Computed values

## SmO_x-layered amorphous SiO₂/largely crystalline HfO₂ stack at a cation areal density of 10.9×10¹⁴ cm⁻²
r²SCAN results
remark: a learned potential made the glass; this method failed its lab check
Vth change: -0.687 V
additional thickness: 4.173 Å
energy per cation with respect to the bulk crystalline oxide: -0.146 eV

## CuInSe₂(101) [I4̄2d] on a ZnSnAs₂(101) [I4̄2d] substrate, lattice match 2
HSE06 results
remark: this method missed its lab check
valence band discontinuity ΔEv (positive if higher in CuInSe₂): -0.05 eV
conduction band discontinuity ΔEc (positive if higher in CuInSe₂): 0.03 eV

## TiRu/ZnO(0001) interface
r²SCAN with HSE06 band edges results
remark: this method failed its lab check
n-SBH: -1.13 eV
p-SBH: 3.63 eV

## amorphous Hf0.7La0.3O1.59N0.18 on 4H-SiC
dielectric-dependent PBE0 results
remark: a learned potential made the glass
calculated gate dielectric bandgap: 5.094 eV